Q: What does ωB97M-V/SMD//B3LYP-D4 with no outer waters give for the aqueous species In(H2NSO3)(H2O)5²⁺ (octahedral, singlet, ligand bound by 1 amide N; ligand, in any protonation state: sulfamate)?
A: The Wiberg bond order from In to the ligand's amide N is 0.37, the min. In–O(aqua) Wiberg bond order (WBO) is 0.32 and the highest Wiberg bond index (WBI) between In and a coordinated water molecule is 0.33.